Crystal & Space group & Functional & Result \\
\hline
rhombohedral ordered Ba$_{0.5}$Sr$_{0.5}$Se$_{0.5}$Te$_{0.5}$ & No. 160 & SCAN & conduction-band effective mass 0.39 m0 \\
cubic Li2 Y1 Zr1 & No. 225 & HSE06 & calculated band gap 0.00 eV \\